methylated amorphous SiO2 (a model of SiOCH), with 2.8 Si-CH3 and 1.4 OH per nm², (tert-butyl)phosphine adsorbed, 1.45 nm² cell, gas at 10 Pa
functional: transition-state theory on r2SCAN+rVV10
remark: not checked against measurements; one patch of a glass that a learned potential made; the slab may have a lower form
log₁₀ of the equilibrium fractional surface coverage of the undissociated molecule at 250 °C, reactions excluded: -7.0

bare Ru(0001) surface, H2O adsorbed on a full inhibitor layer of HCOOH (bound by HCOOH → CHO2* + ½ H2; 7.6 per nm²), A = 1.57 nm², P = 10 Pa
functional: transition-state theory on r2SCAN+rVV10
remark: this method missed its lab check on layers' densities and losses
log₁₀ of the equilibrium fractional surface coverage of the undissociated molecule at 250 °C, reactions excluded: -3.2

bare TiN(100) surface, bis(ethylbenzene)molybdenum adsorbed on a full inhibitor layer of ethanol (bound by EtOH → C2H5O* + ½ H2; 6.7 per nm²), A = 1.78 nm², P = 10 Pa
functional: transition-state theory on optB88-vdW//r2SCAN+rVV10
remark: not checked against measurements; its electronic state is in doubt; with estimated vibrations
log₁₀ of the equilibrium fractional surface coverage of the undissociated molecule at 250 °C, reactions excluded: -6.8

bare Mo(110) surface, tetrakis(dimethylamido)hafnium adsorbed on a full inhibitor layer of pyridine (bound by pyridine → C5H4N* + ½ H2; 4.6 per nm²), less one molecule per cell,, A = 1.54 nm², P = 10 Pa
functional: transition-state theory on r2SCAN+rVV10
remark: not checked against measurements; with estimated vibrations
log₁₀ of the equilibrium fractional surface coverage of the undissociated molecule at 250 °C, reactions excluded: -9.1